Calculated properties

orthorhombic CoGe₂ (110) on top of tetragonal InGaP₂ (100) [zincblende (110)]; r2SCAN+rVV10; interface dipole -0.20 eV
C2/m Al2O3(100) on I41/amd NbBO4(110); r2SCAN+rVV10; interface dipole -0.26 eV
hexagonal Tc (101̄0) on top of cubic ZnGa₂O₄ (100); r2SCAN+rVV10; interface dipole -0.93 eV
bilayer with PtTeSe on top of Cu₂WS₄; r2SCAN+rVV10; interface dipole 0.084 eV